First-principles data

Ni2LiCo6Zr6 [#71] by SOGGA (remark: doubtful: it includes the strain energy of another functional's geometry) → energy of mixing from Zr2Co2Li and Zr2Co2Ni in the Immm structure -0.156 meV/atom